DFT results

CuZnSn4O10 (space group Amm2) was studied in revTPSS (remark: doubtful: it includes the strain energy of another functional's geometry), where its formation energy per atom equals -1.41 eV per atom.